Calculated properties

Within DFT-HSE06, Bi2S2Se (Immm) is found to have a calculated direct gap E_g,dir of 1.495 eV.

Within HSE12, FeGaAl (I4mm) is found to have a calculated direct gap E_g,dir of 2.010 eV.

Sr3BeN2O (P4/mmm) was studied in DFT-r2SCAN, where its calculated direct gap E_g,dir equals 1.574 eV.

Within DFT-HSE06, the (11-20) surface of RbLi2AcBi2 (P-3m1) (9.8 Å film) is found to have a calculated direct gap E_g,dir of 1.055 eV.

Within DFT-HSE06, RaWF6 (R-3m) is found to have a calculated direct gap E_g,dir of 1.608 eV.

Within DFT (LDA), a (11-20) slab of Cd2Hg2SSe3 (P3m1) (6.4 Å thick) is found to have a calculated direct gap E_g,dir of 1.623 eV.

Within DFT-PBEsol, the (001) surface of KInS (Cmcm) (15.0 Å film) is found to have a calculated direct gap E_g,dir of 0.869 eV.

Within sX-LDA, the (010) surface of InGa2P2Sb (Cm) (6.2 Å film) is found to have a calculated direct gap E_g,dir of 0.945 eV.

Within revTPSS, a 2D slab of ReSTe (P-1) (2-layer) is found to have a calculated direct gap E_g,dir of 1.001 eV.

A (11-20) slab of GaAl3PSb3 (R3m) (8.5 Å thick) was studied in DFT-r2SCAN, where its calculated direct gap E_g,dir equals 1.453 eV.

Within MGGAC, H2Cd2O3 (P-3m1) is found to have a calculated direct gap E_g,dir of 1.500 eV.

Within DFT-HSE06, a (010) slab of Ge5S2Se2Te (Cm) (5.9 Å thick) is found to have a calculated direct gap E_g,dir of 1.218 eV.

Within HISS, a 2D slab of SnGeSe3 (P2_1/c) (number of layers: 1) is found to have a calculated direct gap E_g,dir of 2.495 eV and a hole effective mass (harmonic mean over directions) of 1.993 mₑ.

The (010) surface of PbSn2Te3 (Immm) (15.9 Å film) was studied in DFT-HSE06, where its calculated direct gap E_g,dir equals 0.816 eV.

InGa2Te3 (C2/m) was studied in DFT (LDA), where its calculated direct gap E_g,dir equals 0.847 eV.

Within DFT-HSE06, a (100) slab of In2Se5 (I4/m) (7.3 Å thick) is found to have a calculated direct gap E_g,dir of 2.730 eV.

The (11-20) surface of BeCd4SSe4 (R3m) (4.1 Å film) was studied in DFT-r2SCAN, where its calculated direct gap E_g,dir equals 2.590 eV.

Within DFT-r2SCAN, a (001) slab of YBiO4 (P2/c) (5.4 Å thick) is found to have a calculated direct gap E_g,dir of 2.080 eV.

A 2D slab of AsSeCl (C2/m) (number of layers: 1) was studied in HSE12, where its calculated direct gap E_g,dir equals 2.140 eV and its hole effective mass (harmonic mean over directions) equals 0.735 mₑ.

Within DFT-r2SCAN, the (100) surface of TiSiC2 (P-4m2) (14.3 Å film) is found to have a calculated direct gap E_g,dir of 0.895 eV.

Within DFT-PBEsol, a (001) film of Ba4PbAt4 (about 11 Å thick (on the ordered crystal's own axes), with I for the outermost At) is found to have a calculated direct gap E_g,dir of 0.379 eV.

The (100) surface of Ba2MgB2S6 (C2/m) (9.9 Å film) was studied in HISS+SOC, where its calculated direct gap E_g,dir equals 3.220 eV.

Within DFT-r2SCAN, Ag2CdSiSeTe3 (Cm) is found to have a calculated direct gap E_g,dir of 0.645 eV.

Within DFT-PBEsol, a (11-20) slab of LiBaAlF6 (P312) (5.1 Å thick) is found to have a calculated direct gap E_g,dir of 6.347 eV.